DFT results

Compound; Space group; Theory; Result
Cs2AcBr5; C2/c; hybrid DFT (HSE06); calculated direct band gap 5.35 eV
WTa₂C₂; I4/mmm; DFT (r2SCAN); volume 12 Å3/atom
CH₄O₂Se; P-1; r2SCAN+D4; enthalpy of formation -0.5 eV/atom
AgP₃; I-42d; r2SCAN+rVV10; volume 19 Å3/atom
YGdB₈; Cmmm; DFT (r2SCAN); net magnetization 0.0 μ_B/atom
FeZn₃TeSe₃; Pmm2; DFT (r2SCAN); "site magnetic moment (max.) 3.27 μ_B; magnetisation μ_0M 0.00 T; E(lowest non-FM order) − E(FM) -68 meV per magnetic atom"
tetragonal chalcocite (Cu₂S); -; r2SCANh; net magnetization 0.0 μ_B/atom
TlCl3; C2/m; r2SCAN+rVV10; B_0 15 GPa
Ni₇Hf₂; C2/m; DFT (PBE); "ρ_calc 11.03 g/cc; decomposition energy ΔE_d (compound minus competing phases) 7 meV/atom; crystal binding energy relative to isolated atoms 5.58 eV/atom; N(E_F) 0.85 per eV per atom"
GdHBr; R3m; r2SCAN+rVV10; enthalpy of formation -1.2 eV/atom
Cu₃KS₂; C2/m; DFT (PBE); enthalpy of formation -0.5 eV/atom
ThFe2Al3; Cmmm; DFT (r2SCAN); "site magnetic moment (max.) 2.43 μ_B; magnetisation μ_0M 0.00 T; abs((N_↑ − N_↓)/(N_↑ + N_↓)) at E_F 0.0 %; E(lowest non-FM order) − E(FM) -19 meV per magnetic atom"